Calculated properties

orthorhombic ZnSnSbP in I2_12_12_1 / r²SCAN+rVV10 shifted to the HSE06 gap / static index of refraction (electronic only): 3.68 / ion-clamped dielectric constant: 13.5 / n(589 nm): 4.40 / optical anisotropy Δn in the long-wavelength limit: 0.048 / optical anisotropy Δn (589 nm): 0.202 / direct absorption edge (α = 1 μm⁻¹): 0.70 eV
rhombohedral LiSrSeBr in R-3m / r²SCAN+rVV10 shifted to the HSE06 gap / static index of refraction (electronic only): 1.95 / ion-clamped dielectric constant: 3.80 / n(589 nm): 2.01 / optical anisotropy Δn in the long-wavelength limit: 0.016 / optical anisotropy Δn (589 nm): 0.020 / ν_d: 21